We ran ωB97M-V//ωB97X-D3(BJ) on the fragmentation of gas-phase MoF4(OH)⁺ to OH⁺ and neutral MoF4 (remark: not checked against measurements; a structure keeps a stray imaginary mode) and found that its 0 K dissociation energy is 6.58 eV.

We ran r2SCAN+rVV10//rev-vdW-DF2 on the reaction Ru(chd)(CO)* → Ru(chd)* + CO* on Ru(10-11) (chd: 1,3-cyclohexadiene) (remark: this method puts whole depositions too far uphill) and found that its reaction energy with each species adsorbed separately is 0.23 eV.

When the reaction CuCl* → Cu* + Cl* on Al-terminated θ-CuAl2(001) precovered with 2.7 Al per nm² (periodic surface cell of 1.46 square nanometres) is calculated with harmonic transition-state theory on optB88-vdW//rev-vdW-DF2 (remark: the same calculation in rev-vdW-DF2 missed its lab check on clean surfaces' barriers; the surface itself rearranges; an adsorbed state may be short-lived; the saddle has no imaginary mode on a rigid slab), the decadic logarithm of the forward rate coefficient in s⁻¹ at 200 °C is 12.1, the decadic logarithm of the forward rate coefficient in s⁻¹ at 300 °C is 12.1 and the decadic logarithm of the forward rate coefficient in s⁻¹ at 400 °C is 12.2.

When gaseous RuH(NH2)(cod)(CO)2 (cod: 1,5-cyclooctadiene) is calculated with ωB97X-D3(BJ), the magnitude of the dipole moment is 3.72 D.